DFT-HSE06 gives Ag1 Au1 Ba2 F2 O4 Sr2 (space group C2/m) (superlattice, 4/4 stacking) a mean distance from Ba to its 3 nearest neighbours of 2.514 Å and a mean distance from Sr to its 3 nearest neighbours of 2.388 Å.